We ran hybrid DFT (HSE06) on the O(i)^{0} defect in Ba2LaTaO6 (space group #148) (30-atom cell, from the pure elements) (remark: doubtful: it includes the strain energy of another functional's geometry) and found that its formation energy is 0.77 eV. When NbPt2 (space group #139) is calculated with DFT (PBEsol), the lowest optical phonon at the zone centre (negative if imaginary) is 111.5 cm⁻¹. When the Ir(As)^{0} defect in IrAsTe (space group #198) (48-atom cell, from the pure elements) is calculated with hybrid DFT (HSE06) (remark: doubtful: it includes the strain energy of another functional's geometry), the formation energy is 2.96 eV. We ran HISS+SOC on Pb6SnS7 (space group #71) and found that its calculated widest gap near the Fermi level is 0.311 eV and its calculated gap between filled and empty levels is 0.311 eV. We ran DFT (PBEsol) on the V(Ag)^{0} defect in AgCu4In (space group #216) (24-atom cell, from the pure elements) and found that its formation energy is 1.02 eV. When Zn2OS (space group #122) is calculated with SevenNet-0 (machine-learned potential), the bulk modulus is 82 GPa. We ran hybrid DFT (HSE06) on YMoO3 (space group #62) (remark: not the ground state) and found that its volume is 12.2 Å³ per atom. When the V(Ni)^{0} defect in CoNiCu2 (space group #156) (36-atom cell) is calculated with DFT (r2SCAN), the mean outward shift of the defect site's first shell of neighbours is -0.024 Å and the largest shift of a host atom is 0.040 Å.